Calculated properties

formula, symmetry, theory, volume [A^3/atom]
monoclinic Ce₄N₂STe₂, C2/m, DFT (r2SCAN), 25.4
Ag3TiS4, P-43m, r2SCAN+rVV10, 26.6
La4Zn2Ga, R-3m, DFT (r2SCAN), 28.9
tetragonal Cs₂NpO₄, I4/mmm, DFT (r2SCAN), 20.4
La2CrB10, Pbam, DFT (r2SCAN), 10.8
orthorhombic AgN₄Zr₆, Cmcm, DFT (r2SCAN), 14.6
Hf3GeC, Cmcm, DFT (r2SCAN), 16.7
orthorhombic Bi₂CuPd₅, Pmma, DFT (r2SCAN), 17.1
tetragonal AgBaSi₃, I4mm, DFT (r2SCAN), 21.0
orthorhombic CoNb₄Pt₃, Pmm2, DFT (r2SCAN), 15.9
tetragonal MgSb₂Sr, I4/mmm, r2SCAN+rVV10, 29.6
tetragonal CsF₅Sn, P4/mmm, DFT (r2SCAN), 21.0
K2LiAsF6, Fm-3m, DFT (r2SCAN), 13.7
rhombohedral Al₈Bi₃Sr₁₄, R-3, DFT (r2SCAN), 34.9
cubic Cr₄MoSc, F-43m, DFT (r2SCAN), 13.6
orthorhombic IrRh₃V₁₂, Pmmm, DFT (r2SCAN), 13.4
orthorhombic MgMnO₆SiZn, Cmce, r2SCAN+U, 10.6
monoclinic As₄CaY₂Zr, P2/m, DFT (r2SCAN), 23.7
CuInGa, P42/mmc, DFT (r2SCAN), 18.4
tetragonal Ca₂CoIn₈, P4/mmm, DFT (r2SCAN), 23.6
orthorhombic RuTa₁₄W, Cmmm, DFT (r2SCAN), 17.5
Hf3Mn2Co7, R-3m, DFT (r2SCAN), 13.6
triclinic Au₃Ge₂Sb₂, P-1, DFT (r2SCAN), 21.7
monoclinic Cu₃Na₂O₄, C2/m, DFT (r2SCAN), 10.9
tetragonal Ga₂La₅Si, I4/mcm, DFT (r2SCAN), 29.3
monoclinic Cl₆Cs₃Ti, C2/c, r2SCAN+U+rVV10, 32.1
TaCrAl, Imma, DFT (r2SCAN), 15.1
monoclinic Au₃SbSn₅, P2/m, DFT (r2SCAN), 25.6
triclinic InSe₃, P1, r2SCAN+rVV10, 28.2
monoclinic F₆PbYb, C2/m, DFT (r2SCAN), 19.6
Y2Rh4PtB4, Fmmm, DFT (r2SCAN), 13.7
trigonal B₁₂H₁₂Ra, P31c, DFT (r2SCAN), 11.5